NiSn4 (space group Fddd, orthorhombic) / r²SCAN / DOS at the Fermi level: 0.43 per eV per atom
olivine-type Ca2GeS4 / r2SCAN+rVV10 / elastic constant C11: 55.5 GPa / elastic constant C12: 36.6 GPa / elastic constant C13: 31.9 GPa / elastic constant C22: 69.6 GPa / elastic constant C23: 35.6 GPa / elastic constant C33: 92.9 GPa
Ce6TaO12 (space group R-3) / r2SCAN+U / average Bader volume per Ce atom: 17.5 Å³ / average Bader volume per Ta atom: 9.4 Å³ / average Bader volume per O atom: 14.6 Å³
O4RuSb (space group P2_1/c, monoclinic) / r²SCAN / ΔEf: -1.35 eV/atom
2H-vanadium disulfide / r2SCAN+rVV10 / vanadium 3d occupation number per atom: 3.8 / V 3d-band center vs. VBM (occupied states): -2.73 eV / sulfur 3p occupation number per atom: 4.4 / S 3p-band center vs. VBM (occupied states): -3.32 eV
CrF6H2Rb (space group C2/c, monoclinic) / HSE06 / magnitude of the largest Cr magnetic moment within atomic spheres: 2.40 Bohr magnetons
Cr6Ti7 (space group C2/m, monoclinic) / r²SCAN / ΔEf: 0.15 eV/atom
HfNZr3 (space group Cm, monoclinic) / r²SCAN / interband contribution to ε2 at 0.5 eV: 61 / interband contribution to ε2 at 0.75 eV: 38 / interband contribution to ε2 at 1 eV: 35 / interband contribution to ε2 at 1.25 eV: 29 / interband contribution to ε2 at 1.5 eV: 27 / interband contribution to ε2 at 2 eV: 23
Ba2O6PaZr (space group P4/mmm, tetragonal) / r²SCAN / electric field gradient Vzz at Ba: 1.44 ×10²¹ V/m² / asymmetry parameter of the electric field gradient at Ba: 0.00 / unsigned quadrupole coupling constant (QCC) of Ba: 8.22 MHz / highest zero-field quadrupole resonance frequency of the Ba nuclei: 4.11 MHz / electric field gradient Vzz at Zr: -7.41 ×10²¹ V/m² / asymmetry parameter of the electric field gradient at Zr: 0.00
ClDyO3Se (space group Pnma, orthorhombic) / r2SCAN shifted to the HSE06 gap (remark: 4f levels left out) / direct absorption edge (α = 1 μm⁻¹): 6.11 eV / calculated offset of the absorption onset above the band gap: 0.08 eV / direct absorption edge (α = 10 μm⁻¹): 6.14 eV / absorption coefficient at 589 nm from direct transitions: 0.00 per μm / limiting efficiency of a 0.5-micrometre-thick solar cell based on the direct absorption spectrum: 0.0 %
Cl12Cs4InMn3 (space group Im-3m, cubic) / r2SCAN+U+rVV10 / average Bader volume per Cs atom: 35.7 Å³ / average Bader volume per Mn atom: 11.3 Å³ / average Bader volume per In atom: 17.9 Å³ / average Bader volume per Cl atom: 29.6 Å³
AlNY3 (space group Pm-3m, cubic) / r²SCAN / average interband dielectric loss factor ε″ over the 800–2500 nm band: 4.5